Q: What does PET-OMat-S (machine-learned potential) give for VRuFe$_{2}$ (space group P4/mmm)?
A: The E$_{f}$ is -0.05 eV per atom.

Q: What does vdW-DF give for Cu$_{5}$Ir (space group Cmmm) (remark: doubtful: it includes the strain energy of another functional's geometry)?
A: The E$_{f}$ is 0.12 eV per atom.

Task: estimate the r²SCAN result for Au$_{2}$Ga (space group Fm-3m).
Answer: E$_{f}$ -0.12 eV per atom

Task: estimate the BEEF-vdW result for InSc$_{3}$STe$_{5}$ (space group Cm).
Answer: E$_{f}$ -1.06 eV per atom

Task: estimate the optPBE-vdW result for ZrIr$_{3}$Ge$_{4}$ (space group Pm) (remark: doubtful: it includes the strain energy of another functional's geometry).
Answer: E$_{f}$ -0.34 eV per atom

Q: What does GGA-PBEsol give for ZrNCl (space group P4/nmm)?
A: The E$_{f}$ is -1.76 eV per atom.

Task: estimate the LAK result for BaPbAl$_{4}$O$_{8}$ (space group Pm) (remark: doubtful: it includes the strain energy of another functional's geometry).
Answer: E$_{f}$ -3.11 eV per atom

Task: estimate the SG4 result for PbGe3C2 (space group P3m1).
Answer: E$_{f}$ 0.83 eV per atom

Q: What does WC give for CdZn$_{6}$Te$_{7}$ (space group R3m) (remark: doubtful: it includes the strain energy of another functional's geometry)?
A: The E$_{f}$ is -0.26 eV per atom.

Q: What does GGA-PBEsol give for Sc$_{2}$SbO$_{2}$ (space group I4/mmm)?
A: The E$_{f}$ is -2.67 eV per atom.

Q: What does AM05 give for LiAs$_{3}$O$_{8}$ (space group C2/m) (remark: doubtful: it includes the strain energy of another functional's geometry)?
A: The E$_{f}$ is -1.14 eV per atom.

Q: What does r²SCAN give for CuCo$_{2}$Sn$_{2}$ (space group Pmma) (remark: doubtful: it includes the strain energy of another functional's geometry)?
A: The E$_{f}$ is 0.03 eV per atom.

Q: What does GGA-PBEsol give for HT-TiPtGe (space group Pnma)?
A: The E$_{f}$ is -0.86 eV per atom.

Task: estimate the r²SCAN result for AgCo$_{4}$ (space group I4/m) (remark: doubtful: it includes the strain energy of another functional's geometry).
Answer: E$_{f}$ 0.27 eV per atom

Q: What does GGA-PBEsol give for Fe3Ni (space group Pm-3n)?
A: The E$_{f}$ is 0.05 eV per atom.

Q: What does BEEF-vdW give for CrTa$_{2}$Se$_{4}$ (space group C2/m) (remark: doubtful: it includes the strain energy of another functional's geometry)?
A: The E$_{f}$ is -0.59 eV per atom.